Computed values

formula & symmetry & case & method & remark & result \\
\hline
hydroxylated m-HfO$_{2}$($\bar{1}$11) slab carrying 2.3 terminal OH and 2.3 bridging OH groups per square nanometre & - & reaction OH* + HCOOH → O2CH* + H2O (surface group's replacement), periodic cell with a 1.31 nm² cross section & r2SCAN+rVV10 & not checked against measurements & reaction energy from separated reactants to separated products -0.77 eV; energy of the separated products relative to the separated reactants for the best site identified -1.09 eV; ΔE (separated reactants → adsorbed products, before desorption) -1.82 eV; energy change on desorption of the product molecule (adsorbed → gas) 1.05 eV \\
fcc Ir(111)/TaN(111)/fcc Ir(111) junction with 7 atomic layers of N-terminated rock-salt TaN & - & bottom/middle/top, surface cell ratio 4:3:4, ε$_{max}$ = 0.7%, in-plane rotation of close-packed rows between adjacent crystals 30° (lower interface), 30° (upper interface), leads co-oriented & DFT-PBEsol & the same calculation in r2SCAN missed its lab check; an idealized interface; a layer is distorted or partly rebuilt; counted to the lower form of the bare face & W$_{ad}$ of the Ir(bottom)/TaN interface 1.73 J/m2; adhesion energy between the TaN and the upper Ir 1.73 J/m2 \\
dried a-SiO$_{2}$ slab with a free OH coverage of 1.4 nm⁻² and strained Si exposed at the surface & - & Al atom (in C2H6Al; bonded to 2 C, and to 2 O of the surface) of the adsorbed product of the step O-H* + AlMe3 → O-AlMe2* + CH4, at a coverage of 0.69/nm² & PBEsol ΔSCF on r2SCAN+rVV10 geometries & its lab check passed, but had no case like this; one small patch, and a learned potential made the glass; the surface is metastable, as it has a lower form; its calibration, in a metal, may not carry over; the product may have lower forms & Al 2p3/2 BE (vs. E$_{vac}$ of the adsorbate-free surface, one-point calibration to experiment) 78.93 eV \\
isolated slab of 6 cation layers cleaved from bulk rutile TiO$_{2}$ (P42/mnm) along the (110) plane & - & 2×1 cell, bare, 1 La_Ti + 1 H_i per 38 Å² cell, dopants in the middle layers & one-shot HSE06 on r2SCAN+rVV10 orbitals and geometries & not checked against measurements & solution energy (taking up hexagonal La2O3 and H2O and giving off rutile TiO2) 1.468 eV per La \\
amorphous Ga-Zn oxide (Ga:Zn = 1:1) & - & Zn atom (bonded to 4 O; 3.91 Å from the defect) at interstitial H (charge +1; as a hydroxyl; nearest metals Ga at 2.4 Å, Zn at 2.6 Å, Ga at 3.2 Å, Zn at 3.4 Å and Zn at 3.6 Å) & HSE06 on r2SCAN geometries & such values missed their lab check; a learned potential made the glass; includes a lasting rearrangement of the glass & ⁶⁷Zn quadrupole coupling constant (C_Q) -21.1 MHz \\
reaction AlH2(N(CH3)3)* → AlH(N(CH3)3)* + H* on Al/Cu-terminated η2-CuAl(001) (axes b < c < a) & - & - & rev-vdW-DF2 & - & length of the breaking Al-H bond in the transition state 2.54 Å; ν$_{imag}$ of the transition state (magnitude, slab frozen) 353 cm-1; zero-point energy correction to the forward activation energy -0.07 eV \\
freestanding (001)-oriented monoclinic Hf$_{0.5}$Zr$_{0.5}$O$_{2}$ (P21/c) thin film with a thickness of 6 cation layers & - & Hf/Zr planar ordering, 2×1 surface supercell, bare, 2 Nd_Hf and 1 V_O per 53 Å² cell, dopants in the outermost cation layer at the face that was at the lower vacuum level before doping & r2SCAN+rVV10 & not checked against measurements; includes a lasting rearrangement of the host & Nd substitution energy, hexagonal Nd$_{2}$O$_{3}$ consumed and monoclinic HfO$_{2}$ produced -0.547 eV per Nd; vacuum-level offset relative to its undoped value (high-E$_{vac}$ face minus low-E$_{vac}$ face, labelled prior to doping) 1.43 eV \\
bare wurtzite ZnO(10-10) & - & ordered monolayer of the thiol C7H8S (R-SH → RS* + H*, R = benzyl, H* on a surface anion), 3.98 molecules per nm², 2 per cell & optB88-vdW on rev-vdW-DF2 geometries & not checked against measurements & monolayer formation energy per molecule from the uncoated substrate and the vapor (negative values favorable) -2.44 eV \\
amorphous In-Ga-Zn-O (In:Ga:Zn = 5:1:3) & - & H atom (of a hydroxyl; nearest O at 0.987 and 1.89 Å; its O has Zn at 2.06 Å (which has 4 O), Zn at 2.09 Å (4 O), In at 2.27 Å (4 O)) at an O vacancy holding two H (charge +2; as one H on metal and a hydroxyl; the missing O was bonded to 2 In, 1 Ga and 1 Zn; nearest metals In at 2.2 Å, Zn at 2.2 Å, In at 2.3 Å, Ga at 2.3 Å and In at 3.4 Å) & HSE06 on r2SCAN geometries & such values missed their lab check, which had only other elements; a learned potential made the glass & ²H quadrupole coupling C_Q (eQV_zz/h) 0.235 MHz; η (EFG) 0.02 \\
tetragonal SrTiO3 & I4/mcm & Al on Ti's site next to a vacancy of O, charge +2, spin 1/2, on the O site with 4 Sr and 2 Ti at a mean 2.49 Å, about C1 symmetry, nucleus: Sr with 11 O at 2.64 to 2.80 Å, 2.67 Å from the atom with the most spin & DD-PBE0 on HSE06 geometries & some of the distortion may be the host's own & ⁸⁷Sr quadrupolar coupling constant C$_{Q}$ -23.5 MHz; atomic spin population (Voronoi partitioning) -0.004 electrons \\
reaction SiH$_{2}$I$_{2}$* → SiHI$_{2}$* + H* on Ru/Si-terminated CsCl-type RuSi(110) precovered with 12.3 O per nm² & - & simulation cell of 0.97 nm² in the surface plane & harmonic transition-state theory on RPBE//rev-vdW-DF2 & the layer has a lower arrangement that the search missed; the surface itself rearranges; counts from the reactant's rearranged layer; the search may have missed a lower arrangement of the layer; may include a further rebuilding of the surface & log₁₀ of the reaction probability per gas-surface collision at 300 °C, without blocking by the layer -19.0 \\
the gas-phase dissociative electron attachment e⁻ + MnCp(CO)(NH3) → Mn(CO)(NH3)⁻ + Cp & - & - & B2GP-PLYP-D3(BJ)//ωB97X-D3(BJ) & not checked against measurements; a ground state's spin is unsure; spin-contaminated & thermochemical threshold E$_{th}$(0 K) 3.01 eV \\
wurtzite AlN & P63mc & Na on Al's site, net spin 1 μB at charge -1 and 0 μB at charge -2 & HISS & this method missed its lab check & (2−/1−) double acceptor level above the valence band 2.32 eV; (2−/1−) double acceptor level below the conduction band 4.30 eV \\
reaction Rh(acac)(cod)* → Rh(acac)* + cod* on Rh(100) & - & acac: acetylacetonate, cod: 1,5-cyclooctadiene & r2SCAN+rVV10//rev-vdW-DF2 & the same calculation in rev-vdW-DF2 missed its lab check; only an estimate, as no saddle converged & reaction barrier measured from the adsorbed reactant 1.90 eV; transition-state energy relative to the gas-phase reactant -2.10 eV \\
amorphous In-Ga-Zn-O (In:Ga:Zn = 1:3:6) & - & O atom (bonded to 1 In and 3 Zn; 3.17 Å from the defect) at interstitial H (charge +1; as a hydroxyl; nearest metals Ga at 2.4 Å, Zn at 2.6 Å, Zn at 2.6 Å, Ga at 2.8 Å and Zn at 3.1 Å) & DFT (r2SCAN) & not checked against measurements; a learned potential made the glass; without the cell's charged background, about 0.2 eV higher per unit of positive charge; with the core hole its sign may differ & initial-state ΔBE(O 1s) vs. the O mean in the defect-free film -0.47 eV; ΔE$_{B}$(O 1s, initial state) with respect to the same site in the defect-free cell 0.11 eV \\
F-doped silicon oxide (SiOF) with 7 at.% F (amorphous Si$_{36}$F$_{8}$O$_{68}$ model) & - & reaction Si-O + HBr → Si-Br + H-O of one molecule with one Si-O bond, at the transition state, at one 1.63 Å Si–O bond picked for a low product, with the attacked Si bonded to 4 O, and the leaving O to 2 Si at 128° to the bond & r2SCAN+rVV10 & the glass is a bond-switching model; the highest of 2 saddles & atoms-in-molecules (AIM) charge on the Si undergoing attack 3.25 e; q$_{Bader}$(leaving O) -1.52 e; q$_{Bader}$(Br of the molecule) -0.73 e; Bader charge q(H) of the transferred atom 0.67 e \\
single O atom inserted into amorphous TaB$_{2}$ & - & in one cell, at the most stable site, with nearby atoms B 1.49, Ta 2.07, Ta 2.14, Ta 2.17 Å away, without zero-point energy & RPBE on rescaled r2SCAN geometries & not checked against measurements; a most stable site has a host atom moved to another place, and a lower one may have been missed; a learned potential made the glass & energy change per atom on dissolving from triplet O$_{2}$ gas into the most stable site -1.65 eV \\
the intermediate in the aqueous cleavage of the Si-Si bond of SiF3-SiH3 (a cluster model of silicon) by acid hydrolysis with H3O⁺ & - & 3 further explicit waters, etchant at 1 mol/L, associative path; at this point: adduct & B3LYP-D4/C-PCM & - & length of the Si–Si bond to the leaving group 2.343 Å; silicon–oxygen distance in the new bond 1.696 Å; angle between the newly formed bond and the leaving-group bond 125 deg \\
4H-silicon carbide & P6$_{3}$mc, hexagonal & point defect $\mathrm{Nb_{Si}}$, 4H, Si(k) site, neutral charge state, 1 unpaired electron & hybrid DFT (HSE06) & rough, as its electronic state depends on the k-points; the force constants are rough & k$_{stretch}$(Nb–C) for the nearest C 15.3 eV/Å²; bond-stretching force constant between niobium and its 2nd closest carbon atom 13.1 eV/Å²; Nb–C bond-stretching force constant k (3rd closest C atom) 11.2 eV/Å²; Nb–C stretching force constant for the 4th nearest C atom 9.8 eV/Å² \\
a-HfAl$_{2}$O$_{5}$ & - & reaction Al-O + H2 → Al-H + H-O of one molecule with one Al-O bond, one bond chosen as representative, 1.82 Å long, coordination 5 O at the attacked Al and 3 Al at the leaving O, angles to the bond at that O 98° and 132° & rev-vdW-DF2 on r2SCAN+rVV10 geometries & the same calculation in r2SCAN+rVV10 missed its lab check on reaction energies; a learned potential made the glass; other bonds change too; the search is unsure in glasses with a metal; the attacked bond doesn't fully break & energy of the product minus that of the free molecule plus the empty glass 1.60 eV \\
2-atom titanium cluster on oxygen-covered W(110) (1/2 monolayer, three-fold hollows, 2×1) & - & putative ground state, reactive adsorption included & DFT-PBEsol & the same calculation in r2SCAN+rVV10 missed its lab check; it reacts with the surface, and a lower structure may well be missing & energy per atom to break the cluster up completely into isolated adatoms on the surface 0.77 eV; formation energy per atom relative to the bulk metal -0.86 eV; E$_{b}$/n relative to isolated gas-phase atoms (positive = bound) 6.68 eV \\
gaseous Al(SiH3) & - & name: (silyl)aluminium & binary-encounter-Bethe (BEB) theory on G0W0 levels//ωB97X-D3(BJ) & this method missed its lab check & maximum of the total ionization cross section σ$_{ion}$(E) for electron collisions 9.64 Å² \\
carbon (C) & Fd$\bar{3}$m, cubic & substitutional Ge on the C site at the 30° Shockley partial dislocation, Burgers vector 1/6⟨112⟩, line along ⟨110⟩, glide plane (111), core structure: glide set, with its core atoms paired along the line, one defect per 10.1 Å of line & HSE06 on r2SCAN geometries & the same calculation in r2SCAN missed its lab check in Si & defect–dislocation interaction energy, attraction counted as positive, Fermi energy 0.07 eV above the valence band edge 2.14 eV; defect–dislocation interaction energy, attraction counted as positive, Fermi energy 5.13 eV above the valence band edge 3.84 eV \\
hydrogen-covered germanium (001) 2×1 surface & - & reaction Si3H8(g) + H* → Si2H5* + SiH4(g) (exchange with a surface group; the molecule's Si atom gives one of its own H atoms to the leaving group, and takes the surface's) at a surface Sn atom next to Ge, 2.56 nm² slab cell & transition-state theory on r2SCAN+rVV10 & not checked against measurements; a lower path may exist & log10(rate/s⁻¹) per free site from the gas at 1 Torr, 300 °C -10.6; log10(rate/s⁻¹) per free site from the gas at 1 Torr, 400 °C -8.7; log10(rate/s⁻¹) per free site from the gas at 1 Torr, 500 °C -7.4; log10(k/s⁻¹) from the adsorbed state at 300 °C -2.0; log10(k/s⁻¹) from the adsorbed state at 400 °C 0.2; log10(k/s⁻¹) from the adsorbed state at 500 °C 1.9 \\